DFT results

| Formula | Case | Theory | Remark | IR intensity per cell with the field normal to the surface [km/mol] |
|---|---|---|---|---|
| α-cristobalite SiO2(101) surface with 4.9 single silanol groups per nm² | band of the symmetric Si-C stretch of CH3 bonded to Si (mixed with the symmetric Si-O stretch of O bonded to two Si; one mode per cell) at the reacting site before the step O-SiMe3* + SiH2(NEt2)2 → O-SiH2(NEt2)* + SiMe3(NEt2) (earlier: SiMe3(NMe2) binds at O-H and loses NMe2 as HNMe2), 1.6 nm² supercell | rev-vdW-DF2 | not checked against measurements; less sure, as it couples to atoms that were held | 5.1 |